{"compound": "Heusler TiCo2Sn", "space_group": "Fm-3m", "system": "at 4.5 GPa", "method": "LDA", "remark": "doubtful", "DOS near E_F (about ±0.2 eV) [states/eV per atom]": 0.803}
{"compound": "GeGa2Te4", "space_group": "R3m", "method": "rev-vdW-DF2", "remark": "doubtful", "DOS near E_F (about ±0.2 eV) [states/eV per atom]": 0.257}
{"compound": "AgCuCo2", "space_group": "P3m1", "method": "LAK", "DOS near E_F (about ±0.2 eV) [states/eV per atom]": 0.553, "maximum local spin moment [μ_B]": 2.011}
{"compound": "titanium monosilicide (TiSi)", "space_group": "Cmmm", "system": "under uniaxial strain of +1% in the [100] direction", "method": "GGA-PBEsol", "DOS near E_F (about ±0.2 eV) [states/eV per atom]": 0.533, "elastic strain energy [meV per atom]": 0.417, "uniaxial stress (+ tensile, − compressive) [GPa]": 1.185}
{"compound": "NbTaSi2", "space_group": "R-3m", "system": "under 12 GPa pressure", "method": "WC", "DOS near E_F (about ±0.2 eV) [states/eV per atom]": 0.612, "mean magnitude of the group velocity on the Fermi surface [10⁵ m/s]": 5.219}
{"compound": "SnGeS2TeSe", "system": "atomically thin sheet, +3% in-plane uniaxial strain perpendicular to the shortest lattice vector", "method": "rSCAN", "DOS near E_F (about ±0.2 eV) [states/eV per atom]": 0.247}
{"compound": "NaCl-type lanthanum monosulfide", "method": "SCAN", "DOS near E_F (about ±0.2 eV) [states/eV per atom]": 0.545, "mean magnitude of the group velocity on the Fermi surface [10⁵ m/s]": 7.353}
{"compound": "tungsten diarsenide (WAs2)", "space_group": "I4/mmm", "method": "GGA-PBE", "DOS near E_F (about ±0.2 eV) [states/eV per atom]": 0.795, "mean magnitude of the group velocity on the Fermi surface [10⁵ m/s]": 4.768}